Computed values

glassy Ge21S79
functional: r2SCAN+rVV10
remark: a learned potential made the glass
harmonic specific heat at 500 K: 0.584 kJ/(kg K)
harmonic specific heat at 600 K: 0.593 kJ/(kg K)

glassy Mo44W6B40N10
functional: r²SCAN
remark: a learned potential made the glass
harmonic specific heat at 100 K: 0.140 kJ/(kg K)
harmonic specific heat at 150 K: 0.206 kJ/(kg K)
harmonic specific heat at 200 K: 0.256 kJ/(kg K)
harmonic specific heat at 250 K: 0.293 kJ/(kg K)
harmonic specific heat at 300 K: 0.321 kJ/(kg K)
harmonic specific heat at 400 K: 0.357 kJ/(kg K)

glassy 50SiO2-50Na2O (mol%)
functional: r2SCAN+rVV10
remark: a learned potential made the glass; the cells have voids
harmonic specific heat at 500 K: 1.06 kJ/(kg K)
harmonic specific heat at 600 K: 1.10 kJ/(kg K)

glassy (ZrO2)0.599(HfO2)0.246(La2O3)0.07(SiO2)0.086
functional: r2SCAN+rVV10
remark: a learned potential made the glass
harmonic specific heat at 500 K: 0.455 kJ/(kg K)
harmonic specific heat at 600 K: 0.470 kJ/(kg K)

amorphous Sn60Al40 oxide
functional: r2SCAN+rVV10
remark: a learned potential made the glass
harmonic specific heat at 100 K: 0.160 kJ/(kg K)
harmonic specific heat at 150 K: 0.257 kJ/(kg K)
harmonic specific heat at 200 K: 0.338 kJ/(kg K)
harmonic specific heat at 250 K: 0.401 kJ/(kg K)
harmonic specific heat at 300 K: 0.449 kJ/(kg K)
harmonic specific heat at 400 K: 0.512 kJ/(kg K)

glassy Al0.62Hf0.38O1.25N0.293
functional: r2SCAN+rVV10
remark: a learned potential made the glass
harmonic specific heat at 100 K: 0.139 kJ/(kg K)
harmonic specific heat at 150 K: 0.224 kJ/(kg K)
harmonic specific heat at 200 K: 0.297 kJ/(kg K)
harmonic specific heat at 250 K: 0.356 kJ/(kg K)
harmonic specific heat at 300 K: 0.402 kJ/(kg K)
harmonic specific heat at 400 K: 0.463 kJ/(kg K)

amorphous Zr65Co35
functional: r²SCAN
remark: a learned potential made the glass
harmonic specific heat at 500 K: 0.307 kJ/(kg K)
harmonic specific heat at 600 K: 0.309 kJ/(kg K)

amorphous Zn57Si30Ge13 oxide
functional: r2SCAN+rVV10
remark: a learned potential made the glass
harmonic specific heat at 100 K: 0.246 kJ/(kg K)
harmonic specific heat at 150 K: 0.352 kJ/(kg K)
harmonic specific heat at 200 K: 0.435 kJ/(kg K)
harmonic specific heat at 250 K: 0.500 kJ/(kg K)
harmonic specific heat at 300 K: 0.550 kJ/(kg K)
harmonic specific heat at 400 K: 0.621 kJ/(kg K)